Formula  System  Theory  Remark  Result
W (110), bare  reaction Hf(NMe2)4 → Hf(NMe2)3* + NMe2* (Hf(NMe2)4 = tetrakis(dimethylamido)hafnium) at a full inhibitor layer of (dimethylamino)dimethyl(3,3,3-trifluoropropyl)silane (bound by SiMe2(C2H4CF3)(NMe2) → SiC6H13NF3* + CH3*; 1.3 per nm²), 1.48 nm² supercell  r2SCAN+rVV10  an unconfirmed saddle; the inhibitors move aside, over an unknown barrier  reacting Hf-N distance at the transition state 3.12 Å; reacting N-W distance at the transition state 2.09 Å
Cu (111), bare  reaction HfCp(NMe2)3 → Hf(C5H5)(NMe2)2* + NMe2* (HfCp(NMe2)3 = (cyclopentadienyl)tris(dimethylamido)hafnium) at a full inhibitor layer of butanoic acid (bound by nPrCOOH → C4H7O2* + ½ H2; 6.1 per nm²), less one molecule per cell,, 1.48 nm² supercell  r2SCAN+rVV10  a surface atom is drawn up, over an unknown barrier; an unconfirmed saddle  reacting Hf-N distance at the transition state 3.58 Å; reacting N-Cu distance at the transition state 1.83 Å
amorphous HfO2 with 6.7 F per nm²  reaction [C6H7N]* + HfCl4 → [C6H7N]·HfCl4 at a full inhibitor layer of aniline (bound by aniline → aniline*; 3.3 per nm²), 1.19 nm² cell  r2SCAN+rVV10  an unconfirmed saddle; one patch of a glass that a learned potential made; the slab has a lower form  reacting Hf-N distance at the transition state (shorter of two) 3.49 Å; reacting Hf-N distance at the transition state (longer of two) 3.64 Å
Ru (0001), bare  reaction Hf(NMe2)4 → Hf(NMe2)3* + NMe2* (Hf(NMe2)4 = tetrakis(dimethylamido)hafnium) at a full inhibitor layer of benzenethiol (bound by PhSH → C6H5S* + ½ H2; 1.9 per nm²), 1.57 nm² supercell  r2SCAN+rVV10  an unconfirmed saddle; the inhibitors move aside, over an unknown barrier  reacting Hf-N distance at the transition state 2.81 Å; reacting N-Ru distance at the transition state 2.19 Å
amorphous Si3N4 with 4.3 NH2 and 4.3 NH per nm²  reaction N-H* + HfCl4 → N-HfCl3* + HCl at a full inhibitor layer of (3-aminopropyl)triethoxysilane (bound by APTES → SiC9H22NO3* + H*; 1.7 per nm²), less one molecule per cell,, 1.16 nm² cell  r2SCAN+rVV10  an unconfirmed saddle; one patch of a glass that a learned potential made; the slab has a lower form  reacting Hf-N distance at the transition state 2.06 Å; reacting N-H distance at the transition state (shorter of two) 2.46 Å; reacting N-H distance at the transition state (longer of two) 6.32 Å; reacting Hf-Cl distance at the transition state 4.60 Å; reacting H-Cl distance at the transition state 1.30 Å
Ir (111), bare  reaction [C5H14NSi]* + Hf(NMe2)4 → NMe2* + [C5H14NSi]Hf(NMe2)3* (Hf(NMe2)4 = tetrakis(dimethylamido)hafnium) at a full inhibitor layer of (dimethylamino)trimethylsilane (bound by SiMe3(NMe2) → SiC5H14N* + ½ H2; 1.9 per nm²), 1.59 nm² supercell  r2SCAN+rVV10  -  reacting Hf-N distance at the transition state (shorter of two) 2.30 Å; reacting Hf-N distance at the transition state (longer of two) 2.62 Å; reacting N-Ir distance at the transition state 2.61 Å